Simulation summary

We ran PBEsol on HSE06 geometries on the vacancy-germanium pair (v(N)–Ge(Al)) in AlN (aluminum nitride) (charge -1, spin 1/2, about Cs symmetry, nucleus: Al with 3 N at 1.92 to 1.96 Å, 2.77 Å from the atom with the most spin, mean of 2 alike) (remark: this charge is never the stable one; the isotropic part lacks core polarization) and found that its isotropic component of the aluminum-27 hyperfine interaction is 295 MHz and its ²⁷Al anisotropic hyperfine constant b (A∥ = a + 2b) is 16.0 MHz. We ran r2SCAN on HSE06 geometries on the hydrogen-nitrogen pair (H(i)–N(O)) in theta-alumina (C2/m) (charge -1, spin 1/2, on the O site with 3 Al at a mean 1.83 Å, about Cs symmetry, nucleus: Al with 6 O at 1.82 to 2.01 Å, 4.1 Å from the atom with the most spin, mean of 2 alike) (remark: this charge is never the stable one; the isotropic part lacks core polarization) and found that its isotropic component of the aluminum-27 hyperfine interaction is 42.6 MHz and its ²⁷Al anisotropic hyperfine constant b (A∥ = a + 2b) is 1.24 MHz.